Computed values

Formula & Space group & measured & Functional & Electronic contribution to the dielectric constant from r2SCAN \\
\hline
AgAl5Se8 & P-42m & - & r2SCAN meta-GGA & 5.52 \\
Y4Hf3O12 & P-1 & - & r2SCAN meta-GGA & 4.08 \\
GaTaO$_4$ & C2/m, monoclinic & - & r2SCAN meta-GGA & 3.95 \\
Ag2MgSiTe4 & I-42m & - & r2SCAN meta-GGA & 7.95 \\
CdGaON & Pca2$_1$, orthorhombic & - & r2SCAN meta-GGA & 5.71 \\
LiInW$_2$O$_8$ & C2/c, monoclinic & - & r2SCAN meta-GGA & 4.36 \\
Sr$_5$Si$_2$N$_6$ & C2/c, monoclinic & - & r2SCAN meta-GGA & 4.94 \\
4H-CdTe & - & CdTe (F-43m): electronic permittivity 7.3 & r2SCAN meta-GGA & 7.41 \\
ZnTe & F-43m & electronic permittivity 7.28 (300 K) & r2SCAN meta-GGA & 7.85 \\
La$_3$In$_5$O$_{12}$ & Ia$\bar{3}$d, cubic & - & r2SCAN meta-GGA & 4.21 \\
famatinite-type InGa$_3$P$_4$ & - & - & r2SCAN meta-GGA & 9.52 \\
CaTiGeO5 & C2/c & - & r2SCAN meta-GGA & 4.32 \\
wurtzite-kesterite Ag$_2$ZnSiS$_4$ & - & - & r2SCAN meta-GGA & 5.81 \\
CaGe$_4$O$_9$ & C2, monoclinic & - & r2SCAN meta-GGA & 3.27 \\
SrMg3GeN4 & Cm & - & r2SCAN meta-GGA & 5.20 \\
Cd$_4$TeS$_3$ & R3m, rhombohedral & - & r2SCAN meta-GGA & 6.50 \\
Sr6CdHf(BO3)6 & R-3 & - & r2SCAN meta-GGA & 3.12 \\
B4 MgSe & - & MgSe (rock-salt, Fm-3m): electronic permittivity 5.95 & r2SCAN meta-GGA & 4.24 \\
Li$_2$SrSiSe$_4$ & I$\bar{4}$2m, tetragonal & - & r2SCAN meta-GGA & 4.94 \\
Cd$_3$BeSe$_4$ & P$\bar{4}$3m, cubic & - & r2SCAN meta-GGA & 6.31 \\
ZnAlSbTe & R3m & - & r2SCAN meta-GGA & 9.07 \\
La$_4$Ti$_3$O$_{12}$ & R$\bar{3}$, rhombohedral & - & r2SCAN meta-GGA & 5.50 \\
Ba$_3$CdTa$_2$O$_9$ & P$\bar{3}$m1, trigonal & - & r2SCAN meta-GGA & 4.38 \\
LuGaO$_3$ & P6$_3$cm, hexagonal & - & r2SCAN meta-GGA & 3.97 \\